Co(CO)3(NO) adsorbed on bare Cu(111), coverage 1.14 per nm², intact
functional: rev-vdW-DF2
shortest Co-Cu bond length between adsorbate and surface: 2.51 Å